Simulation summary

YNi2Al3 (P6/mmm), neutral Y vacancy (18-fold site), 36-atom cell by HSE06 hybrid DFT => DOS within ~0.4 eV of E_F 0.341 states/eV per atom
Ca₃N (No. 193), carbon atom occupying a nitrogen lattice site, 1 in 6 by DFT (PBEsol) => DOS within ~0.4 eV of E_F 0.576 states/eV per atom
FePd₂S₂ (No. 72) by r2SCAN meta-GGA => DOS within ~0.4 eV of E_F 0.512 states/eV per atom
NiCu₂Zn₃ (No. 123) by LDA (VWN) => DOS within ~0.4 eV of E_F 0.344 states/eV per atom
PdBiTe (P213), neutral Te vacancy, 24-atom cell by rev-vdW-DF2 => DOS within ~0.4 eV of E_F 0.466 states/eV per atom
Fe₃Co₃Ni₄ (No. 156), zinc atom occupying a cobalt lattice site (next to 6 Co, 3 Fe and 3 Ni), 16.7% Zn by DFT (PBEsol) => DOS within ~0.4 eV of E_F 1.086 states/eV per atom, spin polarization around the Fermi energy -35.80 %, net spin magnetic moment per cell 26.92 μB, largest on-site spin moment 2.404 μB
Sr₃HfAl₂O₉ (No. 164) by HSE06 hybrid DFT => DOS within ~0.4 eV of E_F 0.406 states/eV per atom
Ag₈CuIn₅ (No. 156), zinc atom occupying a silver lattice site (site 6 of 8), 12.5% Zn by DFT-LDA => DOS within ~0.4 eV of E_F 0.319 states/eV per atom
FeIr5 (P4/mmm), Mn substituting for Fe, 1 in 8 by r2SCAN meta-GGA => DOS within ~0.4 eV of E_F 0.825 states/eV per atom, spin polarization around the Fermi energy -0.48 %, net spin magnetic moment per cell 0.477 μB, largest on-site spin moment 3.400 μB
HfZr₂S₂Te₃Se (No. 8) by optB88-vdW => DOS within ~0.4 eV of E_F 0.232 states/eV per atom
AuAg (P-3m1), neutral Ag vacancy, 36-atom cell by r2SCAN meta-GGA (remark: doubtful) => DOS within ~0.4 eV of E_F 0.316 states/eV per atom
MgSc₃Pt₂ (No. 26), neutral magnesium-on-platinum antisite (next to 4 Mg and 5 Sc), 24-atom cell by HSE06 hybrid DFT => DOS within ~0.4 eV of E_F 0.590 states/eV per atom
Ni2AgAl3 (P3m1), neutral Ni-on-Ag antisite, 24-atom cell by r2SCAN meta-GGA => DOS within ~0.4 eV of E_F 0.494 states/eV per atom
Ca₆Pd₂Ge (No. 157), platinum atom occupying a palladium lattice site, 1 in 6 by BEEF-vdW => DOS within ~0.4 eV of E_F 0.618 states/eV per atom
TiSn₃S₇Te (No. 156) by r2SCAN meta-GGA => DOS within ~0.4 eV of E_F 0.267 states/eV per atom
Zr₄C₃O (No. 65) by DFT (PBEsol) => DOS within ~0.4 eV of E_F 0.256 states/eV per atom